Calculated properties

the gas-phase reaction Ni(tmeda)Cl2 → NiCl2 + tmeda, tmeda: tetramethylethylenediamine | a collision-limit estimate on CCSD(T)//PBE0-D3(BJ) with Lindemann falloff (remark: not checked against measurements; the program warned about an electronic state) | log10 of an upper bound on the rate constant in s⁻¹ (300 °C, in 100 Pa of N2) -6.0
CH2CCHC(CH2)OH adsorbed on Mo(111) | RPBE//rev-vdW-DF2 (remark: the same calculation in rev-vdW-DF2 missed its lab check on binding energies) | harmonic free energy of adsorption at 10 Pa (200 °C) -0.77 eV | harmonic free energy of adsorption at 10 Pa (300 °C) -0.45 eV | harmonic free energy of adsorption at 10 Pa (400 °C) -0.14 eV
gas-phase dissociation Se(OH)(OEt) → Se(OEt) + OH | PBE0-D3(BJ)//ωB97X-D3(BJ) (remark: not checked against measurements) | bond dissociation energy at 0 K 2.79 eV
low-density a-InGaZnO4 (ρ = 5.24 g/cm³), Zn atom (neighbours O at 1.86, 1.87 and 2.04 Å; nearest metal Zn at 3.18 Å; 3.69 Å from the defect) at interstitial H (charge +1; as a hydroxyl; nearest metals Zn at 2.4 Å, Zn at 2.4 Å, In at 2.7 Å, In at 2.7 Å and In at 2.7 Å) | r²SCAN (remark: not checked against measurements; a learned potential made the glass; without the cell's charged background, about 0.2 eV higher per unit of positive charge; with the core hole its sign may differ) | initial-state Zn 1s binding-energy shift (relative to its element's mean in the defect-free film) 0.42 eV | initial-state Zn 1s binding-energy shift (relative to the same atom without the defect) 0.54 eV
a 5-layer stack of MoS2 in AbA CaC AbA BaB AcA stacking, sites lettered from the bottom, anions in capitals | LDA (remark: not checked against measurements) | lattice constant (fixed at the lone layer's) 3.120 Å | electrostatic potential step (vacuum above minus below) -82.8 mV | out-of-plane 2D polarization (positive upward) -0.733 pC/m
Σ11 (113) twin boundary in B20 CoSi | LDA + Landauer transport (remark: the same calculation in r2SCAN missed its lab check on pure metals' clean boundaries; sensitive to the cell, as the crystal has few channels; its magnetic state is unsure) | specific resistance 32.3 fΩ m² | mean electron reflection probability 71.7 % | Landauer conductance per area 0.02222 ×10¹⁵ S/m²
otherwise clean Si(001)-2×1, with its top layer of Ge, reaction SiH2* → Si* + H2(g) (elimination from an adsorbed fragment; the group's H leaves with one of its own H atoms) bridging the two atoms of one dimer (Ge and Ge), 2.36 nm² cell | rev-vdW-DF2//r2SCAN+rVV10 (remark: not checked against measurements; a higher saddle may lie on the way) | activation barrier 1.66 eV | reverse barrier (from the adsorbed products) 0.49 eV
amorphous SiO2 with 4.1 OH per nm², reacted butanal (inserted into a surface Si-O bond), coverage 0.69 per nm² | r2SCAN on r2SCAN+rVV10 geometries (remark: one small patch, and a learned potential made the glass; the surface is metastable, as it has a lower form; other products may be lower) | shift of the vacuum level by the adsorbate (relative to the adsorbate-free surface) -0.38 eV
amorphous InGaZnO_x (In/Ga/Zn molar ratio 1/1/2), O atom (bonded to 2 In and 2 Zn; 3.18 Å from the defect) at interstitial H (charge -1; as H on metal; nearest metals Zn at 1.7 Å, Zn at 1.8 Å, Ga at 2.2 Å, Zn at 2.9 Å and Zn at 3.1 Å) | HSE06 on r2SCAN geometries (remark: such values missed their lab check; a learned potential made the glass; usually not the lowest form at this charge; includes a lasting rearrangement of the glass) | quadrupole coupling C_Q of ¹⁷O 1.87 MHz
H-terminated Ge(100)-(2×1) (one H per dimer atom), band of the antisymmetric deformation of CH3 bonded to N (4 modes per cell) at the reacting site after the step Ge-H* + SiMe3(NMe2) → Ge-NMe2* + SiHMe3, simulation cell of 1.3 nm² | r2SCAN+rVV10 (remark: the product may have lower forms) | harmonic wavenumber (intensity-weighted mean) 1473 cm-1 | harmonic wavenumber with D in place of H 1061 cm-1
the gas-phase dissociative electron attachment e⁻ + SeCl(NMe2) → SeCl + NMe2⁻ | CCSD(T)//ωB97X-D3(BJ) (remark: not checked against measurements) | thermochemical threshold energy at 0 K 1.89 eV
intermediate in the aqueous cleavage of the Si-Cl bond of SiH3-Cl by HF, 3 further explicit waters, etchant at 1 mol/L, associative path; at this point: adduct | ωB97M-V/SMD//B3LYP-D4 | Si-Cl Wiberg bond order (bond to the leaving group) 0.47 | intrinsic atomic orbital charge on the central Si 0.94 e | intrinsic atomic orbital charge on the leaving Cl -0.67 e | Si-F Wiberg bond order (new bond) 0.40
dissociative (e,2e) reaction of gas-phase RhBr leading to Br⁺ and atomic Rh | ωB97M-V//ωB97X-D3(BJ) (remark: not checked against measurements; includes a large, rough spin-orbit shift; a ground state's spin is unsure; an atom's spin-orbit lowering may be too small) | thermochemical threshold energy at 0 K 14.91 eV
bare (111)-oriented iridium surface, O atom (bonded to H and C, and to Ir of the surface) of intact adsorbed MeOH, θ = 0.98 nm⁻² | RPBE ΔSCF on r2SCAN+rVV10 geometries | core-level O 1s binding energy (from the Fermi level, calibrated to one measured line) 532.93 eV
single CO molecule on suspended graphene with a one-ring hexavacancy whose 6 edge carbons are substituted by nitrogen | HSE06-D3(BJ) on r2SCAN+rVV10 geometries (remark: r2SCAN+rVV10 missed its lab check on the few such cases measured) | adsorption energy (in its physisorption well, negative if bound) -0.204 eV
F-terminated α-Al2O3(0001) (15.3 F/nm²), ligand transfer F* + NbCl5 → Cl* + NbFCl4, which hands Cl to a top Al atom (originally bonded to 3 O and 3 F), cell area 1.37 nm² | r2SCAN+rVV10 | zero-point correction to the adsorption energy before reaction 0.01 eV
amorphous In-Zn mixed oxide with a molar In-to-Zn ratio of 1:3, O atom (bonded to 2 In and 2 Zn; 3.50 Å from the defect) at an O vacancy (charge +2; the missing O was bonded to 1 In and 3 Zn; nearest metals Zn at 2.1 Å, In at 2.2 Å, Zn at 2.3 Å, Zn at 2.4 Å and In at 3.4 Å) | LAK on r2SCAN geometries (remark: such values missed their lab check; a learned potential made the glass; includes a lasting rearrangement of the glass) | quadrupole coupling C_Q of ¹⁷O -2.25 MHz
the gas-phase reaction SiCp(NMe2)3 → Si(NMe2)3 + Cp | a collision-limit estimate on ωB97M-V//PBE0-D3(BJ) (remark: not checked against measurements) | log10 of an upper bound on the high-pressure rate constant in s⁻¹ (200 °C) -14.8 | log10 of an upper bound on the high-pressure rate constant in s⁻¹ (300 °C) -8.5 | log10 of an upper bound on the high-pressure rate constant in s⁻¹ (400 °C) -4.1
Ge–Sn bond oxidation by peracetic acid in water (Ge(OH)3–SnH3 cluster model of GeSn), extra explicit H2O: 3, etchant: 1 mol/L, reaction type: multistep oxidation | PBE0-D3(BJ)/SMD//B3LYP-D4 (remark: this method missed its lab check; B3LYP-D4 and ωB97M-V disagree, so the saddle may be misplaced) | Gibbs energy barrier at 25 °C (largest rise from the reactants or any minimum reached first) 97.6 kJ/mol | log10 of the Eyring rate per bond in s⁻¹ (25 °C, 1 mol/L of etchant) -4.3
Ca–Ir pair (neutral atoms, isolated), lowest state found, E(AB) − E(A) − E(B) | scalar-relativistic Hartree-Fock (remark: not checked against measurements) | interaction energy (0.3 Å apart) 8772.6 eV | interaction energy (0.35 Å apart) 5882.5 eV | interaction energy (0.4 Å apart) 4049.3 eV | interaction energy (0.45 Å apart) 2849.3 eV | interaction energy (0.5 Å apart) 2055.7 eV | interaction energy (0.6 Å apart) 1143.5 eV
otherwise H-covered Si(001)-2×1, reaction Cl* + H* → HCl(g) (recombinative desorption; both atoms leave one Si atom) with both atoms from the first of two neighbouring top atoms that aren't dimerised (SiH-Cl and GeH-H), 2.36 nm² cell | transition-state theory on HSE06-D3(BJ)//r2SCAN+rVV10 (remark: r2SCAN+rVV10 missed its lab check on barriers) | log10 of the rate constant of crossing the barrier in s⁻¹ (400 °C) -5.7 | log10 of the rate constant of crossing the barrier in s⁻¹ (600 °C) -1.2 | log10 of the rate constant of crossing the barrier in s⁻¹ (800 °C) 1.6 | log10 of the rate constant of crossing the barrier in s⁻¹ (1000 °C) 3.6
ring-opening reaction of cyclo[C(CC)CCC(CH3)(O)CHCH]* to adsorbed CH3C(O)CHCHC(CC)CC over Ru(10-11) | harmonic transition-state theory on RPBE//rev-vdW-DF2 | log10 of the forward rate constant in s⁻¹ (200 °C) 3.7 | log10 of the forward rate constant in s⁻¹ (300 °C) 5.4 | log10 of the forward rate constant in s⁻¹ (400 °C) 6.6 | log10 of the backward rate constant in s⁻¹ (300 °C) 1.8
reaction between adsorbed Si2H6 and one fluorine adatom yielding surface-bound SiH3SiH2 and HF on the Si-terminated (011) face of PtSi (axes chosen so that b < a < c) | rev-vdW-DF2 (remark: not checked against measurements) | reaction energy (each species adsorbed separately) 0.81 eV
transition state of the gas-phase silylation Ir(MeCp)(cod) + SiH4 → Ir(SiH3)(cod) + MeCpH, singlet path, step 2 of 2; MeCpH: 1-methylcyclopentadiene, cod: 1,5-cyclooctadiene | ωB97X-D3(BJ) | Ir-C distance (bond that the reaction breaks) 2.09 Å | Ir-C Mayer bond order (bond that the reaction breaks) 1.60 | H-Si distance (bond that the reaction breaks) 2.56 Å | H-Si Mayer bond order (bond that the reaction breaks) 0.10 | Ir-Si distance (bond that the reaction forms) 2.40 Å | Ir-Si Mayer bond order (bond that the reaction forms) 0.83